- water-induced Si–C bond scission in aqueous Si(NH$_{2}$)$_{3}$-CH$_{2}$SiH$_{3}$ (a molecular model of SiCN), 3 further explicit waters, in pure water, associative path: PBE0-D3(BJ)/SMD//B3LYP-D4 (remark: this method missed its lab check) G(reactant complex) − G(separated reactants) at 25 °C -1.7 kJ mol⁻¹, Gibbs free energy of the first transition state (Si-O bond formation) relative to the separated reactants at 25 °C 69.4 kJ mol⁻¹, free energy of intermediate 1 (adduct) at 25 °C with respect to the separated reactants -10.6 kJ mol⁻¹, G$_{rel}$ of TS2 (Si–O forming, 2 × H transfer, 25 °C, zero at isolated reactants) 80.2 kJ mol⁻¹, relative free energy at 25 °C of the adduct formed as the second intermediate, with the sum of the isolated reactants set to zero 11.7 kJ mol⁻¹, Gibbs energy of the third transition state relative to the separated reactants (Si-C breaks and H transfer, 25 °C) 100.6 kJ/mol
- clean TiN(100) surface, reaction C4H9S* → C4H9* + S* at a full inhibitor layer of butanethiol (bound by BuSH → C4H9S* + ½ H2; 5.6 per nm²), 1.78 nm² cell: RPBE//r2SCAN+rVV10 (remark: r2SCAN+rVV10 missed its lab check on layers' densities and losses) energy barrier to reaction 2.90 eV
- gas-phase EI fragmentation pathway MoO$_{2}$FCl + e⁻ → MoO$_{2}$Cl + F⁺ + 2e⁻: r2SCAN-D4//ωB97X-D3(BJ) (remark: not checked against measurements) thermochemical threshold at 0 K 23.26 eV
- amorphous In-Ga-Zn oxide (In:Ga:Zn = 1:2:1), O atom (neighbours Ga at 1.81 Å (which has 4 O), Ga at 1.82 Å (4 O), Zn at 1.98 Å (4 O)), defect-free, quenched sample 4, 1 eV broadening, energy scale calibrated to ZnO's measured peak: r2SCAN with half a core hole (remark: such values missed their lab check; a learned potential made the glass) O K-edge absorption onset at a cross section of 0.25 Mb 532.96 eV, center of gravity of the O K-edge absorption from 528 to 548 eV 539.43 eV, oxygen K-edge absorption peak energy (1st of 2 peaks) 537.7 eV, energy of the 2nd of 2 peaks in the O K-edge XANES 541.2 eV
- non-crystalline InGaZnO$_{4}$, Zn atom (neighbours O at 1.99, 2.01, 2.08 and 2.08 Å; nearest metal Ga at 2.86 Å; 2.27 Å from the defect) at an O vacancy (charge +2; the missing O was bonded to 1 Ga and 2 Zn; nearest metals Zn at 2.3 Å, Zn at 3.0 Å, Ga at 3.4 Å, Zn at 3.5 Å and Ga at 3.6 Å): r2SCAN meta-GGA (remark: not checked against measurements; a learned potential made the glass; includes a lasting rearrangement of the glass; without the cell's charged background, about 0.2 eV higher per unit of positive charge; with the core hole its sign may differ) initial-state Zn 1s core-level binding energy shift relative to the Zn average in the defect-free film 0.95 eV, initial-state contribution to the Zn 1s binding energy shift, referenced to the same atom with no defect present 0.85 eV
- TaSi2 (P6222), free-standing 0.48 nm diameter [2-1-10] nanowire, 6 atoms per repeat, as Ta2Si4, 300 K, current along the wire: r2SCAN meta-GGA (remark: not checked against measurements; partly reconstructed from the ideal cut; gapped, so only thermal carriers conduct and the value is very unsure) Sharvin conductance 0.104 G₀, G$_{ballistic}$/A 0.0445 ×10¹⁵ S/m², ratio of ballistic conductance per cross-sectional area to that of the bulk 0.119, σ/σ$_{bulk}$ (same constant τ) 0.104
- an O vacancy near the interface of amorphous SiO2 on amorphous InGaZnO4 (model 2), 1.8 Å into the amorphous SiO2 from interface 2, at a site bonded to 1 In + 1 Si: HSE06 hybrid DFT (remark: one site in one model; this method missed its lab check) 29Si isotropic hyperfine interaction at the main spin-bearing atom, charge state +1 -1163.5 MHz
- sinoite (Si$_{2}$N$_{2}$O), silicon vacancy defect, net spin 0 μB at charge -2 and 1 μB at charge -3, in a metastable form at charge -3: HISS ΔQ (-2/-3) 4.40 amu^½ Å, largest atomic displacement between the -2 and -3 charge states 0.87 angstrom
- B1 N1 (#216), 1/2[1-10](111) slip, in the shuffle set, with 10×10²⁰ free holes per cm³: LDA on r2SCAN geometries (remark: not checked against measurements) γ$_{us}$ (normal relaxation only) 7133 mJ/m²
- the aqueous cleavage of the Si-Cl bond of SiCl3-Cl by HF2⁻, 3 further explicit waters, etchant at 1 mol/L, an alternative to the lowest path found, associative path: ωB97M-V/C-PCM//B3LYP-D4 (remark: this method missed its lab check) Gibbs free energy barrier at 25 °C (largest rise from the reactants or any preceding minimum) 48.4 kJ mol⁻¹
- otherwise clean Si(001)-2x1 strained in plane by −3.0%, reaction BH2* → BH* + H* (decomposition of an adsorbed fragment; the group's H moves to a surface Si atom that is three or more bonds from its site, and its B atom bonds to a surface Si atom that is two bonds from its site) at the two atoms of one dimer (Si-BH2 and Si-H), 2.22 nm² cell: RPBE//r2SCAN+rVV10 (remark: not checked against measurements; a state with two lone dangling bonds may have a lower, spin-polarized form; the surface rearranged as it relaxed) reaction energy ΔE -0.13 eV
- bare Cu(111), reaction F* + H* → HF (ligand's removal by adsorbed hydrogen; following HF → F* + H*), 0.88 nm² cell: rev-vdW-DF2//r2SCAN+rVV10 (remark: not checked against measurements) ΔE‡ 1.05 eV, activation energy of the reverse reaction starting from the adsorbed products 0.88 eV
- the aqueous cleavage of the Si-N bond of Si(NH2)3-NH2 (a cluster model of silicon nitride) by H3PO4, 3 further explicit waters, etchant at 1 mol/L, associative path: ωB97M-V/SMD//B3LYP-D4 (remark: this method missed its lab check; the change with temperature is unreliable; ωB97M-V's Si-N barriers are far below those from measured etch rates) Gibbs free energy barrier at 80 °C (largest rise from the reactants or any preceding minimum) 41.7 kJ mol⁻¹, log10 k (Eyring, per bond, k in s⁻¹, 80 °C, 1 M etchant) 6.7, Gibbs free energy barrier at 160 °C (largest rise from the reactants or any preceding minimum) 42.6 kJ mol⁻¹, log10 k (Eyring, per bond, k in s⁻¹, 160 °C, 1 M etchant) 7.8
- the reaction SiCl2CH3* → CH3* + SiCl2* on Mo(110): optB88-vdW//rev-vdW-DF2 (remark: not checked against measurements) ΔE$_{rxn}$ (species adsorbed separately) 0.11 eV
- bare W(110), Hf atom (bonded to 3 N and 5 C) of intact adsorbed HfCp(NMe2)3, coverage 0.88 per nm²: RPBE ΔSCF on r2SCAN+rVV10 geometries (remark: its lab check passed, but had no case like this; its calibration, in a metal, may not carry over; less sure for a transition metal in a compound) Hf 4f7/2 binding energy (referenced to the Fermi level, calibrated to one measured line) 15.59 eV
- iridium thermal ALD on the Ir(111) surface by alternating IrCl(CO)$_{3}$ and Zn(C$_{2}$H$_{5}$)$_{2}$ pulses, doses: 10 Pa for 2 s then 100 Pa for 10 s, with 5 s purges: a mean-field microkinetic model on RPBE//rev-vdW-DF2 (worse than guessing on published processes) (remark: this model missed its lab check; the model has no sink for the precursor's carbon, so any that stays limits growth; self-limited growth) net growth per cycle (GPC) of Ir at 200 °C 3.7 atoms/nm²
- hydroxylated α-cristobalite SiO$_{2}$(101) (single silanols, 4.9 OH/nm²), P atom (bonded to 5 F, and to O of the surface) of intact adsorbed PF5, coverage 0.61 per nm²: r2SCAN ΔSCF on r2SCAN+rVV10 geometries (remark: not checked against measurements; at best metastable, as a reacted form is lower) P 2p3/2 binding energy shift relative to P bonded to 5 F in gas-phase PF$_{5}$ -1.89 eV, initial-state term of ΔE$_{B}$(P 2p3/2) relative to P attached to 5 F in PF$_{5}$ gas -0.73 eV, final-state contribution to the P 2p3/2 core-level shift relative to P bonded to 5 F in gas-phase PF$_{5}$ -1.16 eV
- bare Ru(0001), reaction HfCl4 → HfCl4* (between the inhibitors) at a full inhibitor layer of butanal (bound by butanal → C4H7O* + ½ H2; 3.8 per nm²), 1.57 nm² cell: optB88-vdW//r2SCAN+rVV10 (remark: not checked against measurements; the inhibitors move aside, over an unknown barrier; the top may be a constrained point on the way into the layer) transition-state energy relative to the separated reactants -0.56 eV, ΔE‡ (from the adsorbed state) 0.04 eV
- anatase TiO2 with 2 In for Ti and 1 W for Ti in 8 formula units, lowest arrangement found, stress-free, space group P1, the ideal anatase cell's axes a ≤ b: DFT-LDA (remark: not checked against measurements; includes local shifts around the defects) average polar shift of Ti in the a direction 0.020 angstrom, average Ti polar off-centering along b 0.017 angstrom, c component of the average Ti polar displacement 0.014 angstrom
- amorphous Ga-Zn mixed oxide with a molar Ga-to-Zn ratio of 5:1, O atom (bonded to 3 Ga at 1.86 to 1.90 Å) (the 2nd highest in coupling of 3 such), defect-free, quenched sample 2: HSE06 on r2SCAN geometries (remark: such values missed their lab check; a learned potential made the glass) nuclear quadrupole coupling constant C_Q of ¹⁷O 5.44 MHz
- AlB2-type TaB$_{2}$ (#191): r2SCAN+rVV10//rev-vdW-DF2 (remark: not checked against measurements) formation energy from the elements -0.69 eV atom⁻¹ [lab value: formation enthalpy = -209.2 kJ/mol (hexagonal, 298 K)]
- isolated system of one neutral arsenic atom and one neutral indium atom, lowest electronic state found, relative to the separate atoms: scalar-relativistic CCSD(T) (remark: not checked against measurements) interaction energy at a separation of 0.4 Å 4678.4 eV, interaction energy at a separation of 0.8 Å 482.4 eV, interaction energy at a separation of 0.9 Å 294.3 eV, interaction energy at a separation of 1 Å 179.6 eV, interaction energy at a separation of 1.1 Å 111.3 eV, interaction energy at a separation of 1.2 Å 70.20 eV
- the aqueous cleavage of the Si-O bond of SiF3-OB(OH)2 (a cluster model of borosilicate glass) by HF with H3O⁺, 3 further explicit waters, etchant at 1 mol/L, its parts already together, associative path: ωB97M-V/SMD//B3LYP-D4 (remark: this method missed its lab check) E$_{el}$(reactant complex) − E$_{el}$(separated reactants) -32.5 kJ mol⁻¹, ΔE$_{elec}$ of TS1 (Si–F formation, H transfer) vs. separated reactants -30.3 kJ mol⁻¹, ΔE$_{elec}$ of the first intermediate (adduct) vs. separated reactants -58.5 kJ mol⁻¹, electronic energy of the second reaction intermediate (adduct) measured from the reactants at infinite separation -76.4 kJ mol⁻¹, ΔE(TS3, Si–O cleavage) relative to isolated reactants -57.9 kJ mol⁻¹, electronic energy of the post-reactive complex measured from the reactants at infinite separation -68.2 kJ mol⁻¹
- baddeleyite-type HfO$_{2}$, selenium substituting for oxygen, on the O site with 4 Hf neighbours at a mean 2.20 Å, net spin 0 μB at charge +4 and 1 μB at charge +3, in a metastable form at charge +3: r2SCAN meta-GGA (remark: it has rearranged away from the named sites; one charge is never the lowest (negative U); the host also self-traps holes; such barriers missed their lab check, and real ones can be far lower) classical hole-capture energy barrier from the crossing of the configuration-coordinate curves, initial charge +3 0.01 eV, Marcus barrier for valence-band hole capture by the +3 charge state 0.00 eV
- 4H-SiC, hydrogen-chlorine pair (H$_\text{i}$–Cl$_\text{C}$), 4H polytype, charge -1, spin 1/2, on the hexagonal site of C, about C1 symmetry, nucleus: C with 4 Si at 1.87 to 1.89 Å, 4.39 Å from the atom with the most spin: r2SCAN on HSE06 geometries spin density integrated over the atom's Voronoi cell 0.015 electrons
- AlN (P63mc), ordered alloy with Si on 1 of 8 Al sites, wurtzite structure, neutral Al7SiN8 cell of symmetry P3m1, in tension along [0001], other stresses relaxed: DFT (PBEsol) (remark: not checked against measurements; earlier instabilities weren't tested) ideal tensile strength (ITS, first local maximum in true stress) 31.1 GPa, engineering tensile strain at peak stress 13.1 %, change in ideal tensile strength relative to the pure host -24.2 %
- the gas-phase dissociative ionization e⁻ + HfOF → HfF + O⁺ + 2 e⁻: r2SCAN-D4//ωB97X-D3(BJ) (remark: not checked against measurements) thermochemical threshold at 0 K 21.34 eV
- [Co(H$_{3}$SiO$_{4}$)(OH)(H$_{2}$O)$_{4}$] in aqueous solution, octahedral, quartet, ligand bound by 1 O, protonated at O ×3; ligand, in any protonation state: silicate: ωB97M-V/SMD//B3LYP-D4 with no outer waters HOMO energy -9.279 eV, LUMO eigenvalue (state may have diffuse character) 0.498 eV, ΔG$_{solv}$ (implicit solvent) -232.7 kJ mol⁻¹, dipole magnitude 15.17 D
- Ni1 Si1 (#62), one He atom captured by the Si monovacancy, He next to 6 Ni and 4 Si, including the vacancy's formation, He taken from He gas, removed Si referred to the pure element: RPBE on rescaled r2SCAN geometries (remark: not checked against measurements) energy of solution ΔE$_{sol}$ (ZPE not included) 3.09 eV, energy of dissolution (r2SCAN ZPVE included) 3.17 eV
- reaction HCl* + O* → OH* + Cl* on Si-terminated C54-TiSi2(111): rev-vdW-DF2 length of the breaking Cl-H bond in the transition state 1.49 angstrom, H-O bond length in the transition state (forming bond) 1.29 angstrom, modulus of the imaginary harmonic frequency of the transition structure on a rigid slab 344 cm⁻¹, q$_{ads}$(TS), net Bader charge -1.49 e, ZPVE correction to the forward barrier height -0.04 eV
- arsenic replacing one silicon atom in the topmost atomic plane of the cobalt/silicon-terminated (100) surface of CoSi: BEEF-vdW on rescaled rev-vdW-DF2 geometries (remark: the same calculation in rev-vdW-DF2 missed its lab check on pure metals) segregation energy E$_{seg}$ with respect to the same type of site at a depth of 4.4 Å (negative if this site is favoured) -1.57 eV
- [Cu(C$_{2}$H$_{3}$O$_{2}$)(H$_{2}$O)$_{5}$]⁺ = [Cu(C$_{2}$H$_{3}$O$_{2}$)(OH)(H$_{2}$O)$_{3}$] + H$_{2}$O + H⁺ (aqueous), ligand, in any protonation state: acetate: ωB97M-V/SMD//B3LYP-D4 with no outer waters and a literature proton hydration energy (remark: this method missed its lab check; the method's mean absolute error on like measurements is 4.1 log units) negative base-10 logarithm of the acid dissociation constant at 25 °C 5.6, standard-state reaction Gibbs free energy (25 °C) 31.7 kJ mol⁻¹